Task: estimate the WC result for Al$_4$Fe$_5$Mn (space group P4/mmm).
Answer: average DOS within approximately ±0.2 eV of the Fermi level 1.110 states/eV per atom, spin polarization near E$_F$ -14.97 % and maximum local spin moment 1.724 μ_B

Task: estimate the HSE06 result for Ba$_4$BiI$_5$ (space group Immm) (+2.25% shear strain between [010] and [001]).
Answer: calculated E$_{gap}$ 1.88 eV

Q: What does AM05 give for CrMnP$_2$ (space group P6$_3$/mmc)?
A: The average DOS within approximately ±0.2 eV of the Fermi level is 0.665 states/eV per atom, the spin polarization near E$_F$ is 0.41 % and the maximum local spin moment is 1.122 μ_B.

Q: What does HISS give for HfIn$_5$Pt (space group P4/mmm)?
A: The compression modulus is 95 GPa.

Q: What does GLLB-SC give for F$_3$Ga$_2$ (space group C2/m) (at 4 GPa)?
A: The CBM effective mass is 0.64 m0.

Task: estimate the HSE12s result for Ca$_3$CuN$_2$O (space group P4/mmm) (+3% uniaxial strain along [001]).
Answer: calculated E$_{gap}$ 0.00 eV

Q: What does rev-vdW-DF2 give for ordered Ga$_{0.5}$Al$_{0.5}$Se (space group P$\bar{6}$m2)?
A: The elastic stiffness coefficient c$_{13}$ is 10.04 GPa, the elastic stiffness coefficient c$_{33}$ is 34.41 GPa, the elastic stiffness coefficient c$_{44}$ is 9.24 GPa and the polycrystalline Poisson's ratio ν (Hill average) is 0.245.

Task: estimate the PET-OMat-S (machine-learned potential) result for BiC$_2$GaSc$_4$ (space group P$\bar{6}$m2) (on the lattice of Sc4GaC2Sb).
Answer: Voigt–Reuss–Hill shear modulus 62.11 GPa, VRH Young's modulus 153.3 GPa, elastic stiffness coefficient c$_{11}$ 196.7 GPa, elastic stiffness coefficient c$_{12}$ 69.48 GPa, elastic stiffness coefficient c$_{13}$ 36.82 GPa and elastic stiffness coefficient c$_{33}$ 189.0 GPa

Task: estimate the HSE06 result for KP$_2$Pb$_2$Rb (space group P3m1).
Answer: calculated E$_{gap}$ 0.86 eV

Q: What does HSE06+D3(BJ) give for benzene (space group Pbca)?
A: The CBM effective mass is 1.63 m0.

Q: What does PBEsol give for layered lithium chromite (space group R$\bar{3}$m) (+0.8% uniaxial strain along [0001]) (remark: not the ground state)?
A: The net magnetization is 0.75 μB per atom.

Q: What does TASK give for CGaV2 MAX phase (-1% biaxial strain in the (0001) plane)?
A: The average DOS within approximately ±0.2 eV of the Fermi level is 0.552 states/eV per atom.

Q: What does PBEsol+DMFT give for Ba$_3$Ni$_2$O$_6$ (space group I4/mmm)?
A: The largest local d moment surviving at long times in the paramagnet is 0.921 μ_B, the largest unscreened (instantaneous) d-shell local moment is 1.475 μ_B and the mass enhancement factor is 2.727.

Task: estimate the PBEsol result for AlCaIrTi (space group F$\bar{4}$3m) (remark: doubtful).
Answer: low-frequency dielectric constant 45.7

Task: estimate the MACE-MPA-0 (machine-learned potential) result for HfZrCu2Ga2 (space group P-6m2) (+0.5% uniaxial strain along [0001]).
Answer: cell volume per atom 16.4 A^3/atom

Q: What does PBEsol give for PtAg15 (space group P-6m2) (remark: without LO-TO splitting)?
A: The maximum zone-center phonon frequency (no LO-TO splitting) is 179 cm⁻¹.

Task: estimate the MACE-MPA-0 (machine-learned potential) result for CoFe$_3$Ni$_7$Pt (space group Pmmm).
Answer: ΔH$_f$ -0.10 eV/atom

Task: estimate the PET-OMat-S (machine-learned potential) result for ordered Mg$_{0.25}$Cd$_{0.75}$O (space group Pmmm) (+3% biaxial strain in the (001) plane, other dimensions held).
Answer: E(ε) − E(0) 19.05 meV/atom and mean in-plane stress (negative in compression) 7.519 GPa

Q: What does r2SCAN give for ordered Sc$_{0.5}$Ga$_{0.5}$N (space group Cm) (remark: doubtful)?
A: The CBM effective mass is 0.34 m0.

Q: What does r2SCAN+D4 give for SbCl5 (space group P63/mmc) (at 1.5 GPa)?
A: The CBM effective mass is 0.36 m0.

Q: What does vdW-DF2 give for PtIn2GeO6 (space group R3) (+2.4% uniaxial strain along [0001])?
A: The E(ε) − E(0) is 1.674 meV/atom and the uniaxial stress (+ tensile, − compressive) is 1.865 GPa.

Task: estimate the PET-OMat-S (machine-learned potential) result for Al$_5$As$_4$B$_2$Sb$_3$ (space group R3m).
Answer: ΔH$_f$ -0.01 eV/atom

Task: estimate the r2SCAN result for In5C3N (space group P63mc) (-0.75% biaxial strain in the (10-10) plane).
Answer: E(ε) − E(0) 1.123 meV/atom and mean in-plane stress (negative in compression) -1.388 GPa

Q: What does r2SCAN give for SeTe$_2$Zn$_3$ (space group C2/c)?
A: The average DOS within approximately ±0.4 eV of the Fermi level is 0.270 states/eV per atom.